{"compound": "VCo2", "space_group": "Immm, #71", "method": "r²SCAN", "remark": "doubtful", "lowest zone-center optical phonon frequency (negative if imaginary) [1/cm]": 168.4}
{"compound": "Cu2NiSn", "space_group": "P4/mmm, #123", "system": "-4.5% strain along [110], no Poisson relaxation", "method": "GGA-PBEsol", "lowest zone-center optical phonon frequency (negative if imaginary) [1/cm]": 128.8}
{"compound": "MgInB4", "space_group": "P6/mmm, #191", "method": "GGA-PBEsol", "lowest zone-center optical phonon frequency (negative if imaginary) [1/cm]": 86.47}
{"compound": "CaCrBr6", "space_group": "R-3, #148", "method": "HSE", "lowest zone-center optical phonon frequency (negative if imaginary) [1/cm]": 43.61}
{"compound": "CaHfPb2O6", "space_group": "F-43m, #216", "method": "GGA-PBEsol", "lowest zone-center optical phonon frequency (negative if imaginary) [1/cm]": -219.6, "one-third of the trace of the high-frequency dielectric tensor": 5.799, "onset of the high-absorption region (α ≥ 10/μm) [eV]": 3.538, "optical reflectance for 589 nm light [%]": 19.85, "589 nm refractive index": 2.607, "589 nm extinction coefficient": 0.000}
{"compound": "CdScPdNi", "space_group": "F-43m, #216", "method": "PET-OMat-S (machine-learned potential)", "lowest zone-center optical phonon frequency (negative if imaginary) [1/cm]": 103.1}
{"compound": "Fe2InSi", "space_group": "P4/mmm, #123", "method": "MACE-MPA-0 (machine-learned potential)", "lowest zone-center optical phonon frequency (negative if imaginary) [1/cm]": 85.94}
{"compound": "Ba4YAsO8", "space_group": "Cmmm", "method": "SevenNet-0 (machine-learned potential)", "lowest zone-center optical phonon frequency (negative if imaginary) [1/cm]": 58.13}
{"compound": "Ni5CuSi4", "space_group": "P4/mmm, #123", "method": "MACE-MPA-0 (machine-learned potential)", "lowest zone-center optical phonon frequency (negative if imaginary) [1/cm]": 65.43}
{"compound": "HfZr2NbO8", "space_group": "I4/mmm, #139", "method": "MACE-MPA-0 (machine-learned potential)", "lowest zone-center optical phonon frequency (negative if imaginary) [1/cm]": -203.8}
{"compound": "Ti2Co3Zn", "space_group": "R-3m, #166", "method": "BEEF-vdW", "lowest zone-center optical phonon frequency (negative if imaginary) [1/cm]": -74.23}
{"compound": "PdPtSi2", "space_group": "Pmc21", "method": "GGA-PBEsol", "lowest zone-center optical phonon frequency (negative if imaginary) [1/cm]": 55.11}
{"compound": "SrSi2-type BaSi2", "system": "-0.75% (001) biaxial strain", "method": "SevenNet-0 (machine-learned potential)", "lowest zone-center optical phonon frequency (negative if imaginary) [1/cm]": 32.32}
{"compound": "AlSe", "system": "sheet, +1% biaxial strain in its plane", "method": "rev-vdW-DF2", "lowest zone-center optical phonon frequency (negative if imaginary) [1/cm]": 60.07}
{"compound": "ordered Mg0.4Zn0.6O", "space_group": "Imm2, #44", "method": "MACE-MPA-0 (machine-learned potential)", "lowest zone-center optical phonon frequency (negative if imaginary) [1/cm]": 82.78}
{"compound": "FeCoGa", "space_group": "I4mm, #107", "method": "r²SCAN", "remark": "doubtful", "lowest zone-center optical phonon frequency (negative if imaginary) [1/cm]": 191.4}
{"compound": "YCoF6", "space_group": "R-3", "method": "PET-OMat-S (machine-learned potential)", "lowest zone-center optical phonon frequency (negative if imaginary) [1/cm]": 80.65}
{"compound": "Y4Hf3", "space_group": "I4/mmm, #139", "method": "GGA-PBEsol", "lowest zone-center optical phonon frequency (negative if imaginary) [1/cm]": 31.29}
{"compound": "KH2PO3S", "space_group": "Cm, #8", "system": "ε_biax = +3% in the (001) plane, all other strains zero", "method": "GGA-PBEsol", "lowest zone-center optical phonon frequency (negative if imaginary) [1/cm]": 63.98, "one-third of the trace of the high-frequency dielectric tensor": 2.705, "mean long-wavelength refractive index": 1.645}
{"compound": "Mn3FePt4", "space_group": "P4/mmm, #123", "method": "r²SCAN", "remark": "not the ground state", "lowest zone-center optical phonon frequency (negative if imaginary) [1/cm]": 54.87}
{"compound": "LaAu4In3", "space_group": "P4/mmm, #123", "method": "HISS", "lowest zone-center optical phonon frequency (negative if imaginary) [1/cm]": -40.39}
{"compound": "Y2Hf3ScRh6", "space_group": "I4mm, #107", "method": "PET-OMat-S (machine-learned potential)", "lowest zone-center optical phonon frequency (negative if imaginary) [1/cm]": 54.74}
{"compound": "Zn5CrNi2O8", "space_group": "P4/mmm, #123", "method": "GGA-PBEsol", "lowest zone-center optical phonon frequency (negative if imaginary) [1/cm]": 88.00}
{"compound": "Ru6BSi2", "space_group": "P-62m, #189", "method": "HSE", "lowest zone-center optical phonon frequency (negative if imaginary) [1/cm]": 98.77}
{"compound": "RbLiRhF6", "space_group": "P312, #149", "method": "SevenNet-0 (machine-learned potential)", "lowest zone-center optical phonon frequency (negative if imaginary) [1/cm]": 54.61}
{"compound": "Co2O3", "space_group": "Ia-3, #206", "method": "SevenNet-0 (machine-learned potential)", "lowest zone-center optical phonon frequency (negative if imaginary) [1/cm]": 42.60}
{"compound": "Rb2GeBr2I2", "space_group": "I4/mmm, #139", "method": "GGA-PBEsol", "lowest zone-center optical phonon frequency (negative if imaginary) [1/cm]": 32.02}
{"compound": "Au3Ag6In2", "space_group": "C2/m", "method": "MACE-MPA-0 (machine-learned potential)", "lowest zone-center optical phonon frequency (negative if imaginary) [1/cm]": 36.41}
{"compound": "In3Al5P6As2", "space_group": "R3m", "method": "PET-OMAD-S (machine-learned potential)", "lowest zone-center optical phonon frequency (negative if imaginary) [1/cm]": 31.00}
{"compound": "IrSbTe", "space_group": "Pmn21", "method": "GGA-PBEsol", "lowest zone-center optical phonon frequency (negative if imaginary) [1/cm]": 86.84}
{"compound": "V7Ag", "space_group": "I4/mmm, #139", "method": "MACE-MPA-0 (machine-learned potential)", "lowest zone-center optical phonon frequency (negative if imaginary) [1/cm]": 105.9}
{"compound": "ScRu2BP", "space_group": "Cmcm", "method": "GGA-PBEsol", "lowest zone-center optical phonon frequency (negative if imaginary) [1/cm]": 84.90}